Task: estimate the r2SCAN meta-GGA result for Cr2CoIr8 (space group C2/m).
Answer: highest spin moment in any atom-centred sphere 2.39 μ_B

Task: estimate the r2SCAN meta-GGA result for Ba3In3Sn (space group C2/m).
Answer: 5s orbital population per Sn atom (occupied states) 1.4, DOS-weighted average of E − E_F over occupied Sn 5s states -7.34 eV, 5p orbital population per Sn atom (occupied states) 3.2 and DOS-weighted average of E − E_F over occupied Sn 5p states -2.38 eV